Task: estimate the r2SCAN result for Hf2ZrGe2 (space group P4/mbm).
Answer: density ρ 10.38 g cm⁻³, mean NN distance 2.708 Å, lattice constant a 7.165 Å, cell parameter along the c axis 3.700 Å and mean Zr-site bond distance (CN = 4) 2.813 Å

Q: What does r2SCAN give for TaIrGe (space group P-42m)?
A: The density ρ is 13.51 g cm⁻³, the mean NN distance is 2.599 Å, the lattice constant a is 6.118 Å and the cell parameter along the c axis is 5.858 Å.